First-principles data

Bi2Te3, sheet
functional: r2SCAN+D3(BJ)
ionization potential: 5.62 eV

GeSb2Se2Te2, sheet, +1.5% biaxial strain in its plane
functional: TPSS
remark: doubtful
ionization potential: 5.85 eV